Simulation summary

hydroxyl-covered monoclinic HfO₂(-111) with OH densities of 2.3 nm⁻² (terminal) and 2.3 nm⁻² (bridging), surface O atom (bonded to H and Hf, and to Cr of the adsorbate; accepting an H bond from O; 0.1 Å above the adsorbate-free surface's top heavy atom) beside the adsorbed product of the step Cr(CO)6 → Cr(CO)5* + CO, coverage 0.76 per nm² by r2SCAN ΔSCF on r2SCAN+rVV10 geometries (remark: its lab check passed, but had no case like this; the product may have lower forms) -> O 1s core ionization energy (relative to the vacuum level of the surface with no adsorbate, calibrated using one experimental peak) 536.49 eV, E_B(O 1s) − E_B(substrate O 1s) 1.28 eV, O 1s core-level shift excluding final-state screening, relative to the same line of the substrate 0.59 eV, final-state component of the O 1s CLS (referenced to the substrate line) 0.69 eV
slab of orthorhombic Hf₀.₅Zr₀.₅O₂ between the (001) faces of two tungsten electrodes, with a further 6.0 O atoms per square nanometre, added O atom (bonded to 2 Zr at 2.04 to 2.06 Å and 1 W at 2.07 Å; 1.9 Å into the orthorhombic Hf0.5Zr0.5O2 from the electrode's outer plane that the polarization points towards) at interstitial O (1.9 Å into the orthorhombic Hf0.5Zr0.5O2 from the electrode's outer plane that the polarization points towards) in a stack by PBEsol ΔSCF on r2SCAN geometries (remark: atoms' shifts narrowly missed their lab check; one small model of the interface; the stack has a lower, rebuilt form; includes a wider rearrangement of the stack; the oxide's binding energies are probably too high) -> O 1s XPS peak position in binding energy (E_F = 0, calibrated to one measured peak) 530.34 eV